MACE-MPA-0 (machine-learned potential) run on BaCu2P2 (I4/mmm, #139) finished: elastic tensor component C44 = 30.41 GPa, Poisson's ratio (Voigt–Reuss–Hill average) = 0.292, vL (polycrystal) = 4.148 km s⁻¹, vt (polycrystal) = 2.248 km s⁻¹, Debye temperature ΘD from the average sound velocity = 276.5 K
MACE-MPA-0+D3(BJ) (machine-learned potential) run on Y2InAlS6 (R3, #146) finished: elastic tensor component C44 = 20.21 GPa, Poisson's ratio (Voigt–Reuss–Hill average) = 0.371, vL (polycrystal) = 5.149 km s⁻¹, vt (polycrystal) = 2.332 km s⁻¹, Debye temperature ΘD from the average sound velocity = 280.2 K
DFT (r2SCAN) run on MnSiAl (P42/mmc, #131) (remark: doubtful) finished: elastic tensor component C44 = 81.76 GPa, Poisson's ratio (Voigt–Reuss–Hill average) = 0.214, vL (polycrystal) = 7.405 km s⁻¹, vt (polycrystal) = 4.466 km s⁻¹, Debye temperature ΘD from the average sound velocity = 599.5 K
DFT (PBEsol) run on CsMg2Cd2Bi3 (P4mm, #99) finished: elastic tensor component C44 = 3.20 GPa, Poisson's ratio (Voigt–Reuss–Hill average) = 0.361, vL (polycrystal) = 2.228 km s⁻¹, vt (polycrystal) = 1.039 km s⁻¹, Debye temperature ΘD from the average sound velocity = 109.0 K